Calculated properties

Task: estimate the r²SCAN+rVV10 result for a lone F ad-atom directly on GaN(10-10), with no layer in between.
Answer: nearest-neighbour distance to Ga at the preferred adsorption site 1.76 angstrom, z_ad − z_top(clean) at the lowest-energy site 1.77 angstrom, QTAIM (Bader) charge at the minimum-energy site -0.75 e and adatom spin moment magnitude (Hirshfeld) at the preferred adsorption site 0.01 Bohr magnetons

Task: estimate the r²SCAN+rVV10 result for a single Ir adatom on Ir(111) with Ga in a quarter of its top layer (remark: the added element's arrangement is assumed).
Answer: nearest-neighbour distance to Ga at the preferred adsorption site 2.38 angstrom, z_ad − z_top(clean) at the lowest-energy site 1.48 angstrom, QTAIM (Bader) charge at the minimum-energy site -0.27 e and adatom spin moment magnitude (Hirshfeld) at the preferred adsorption site 0.46 Bohr magnetons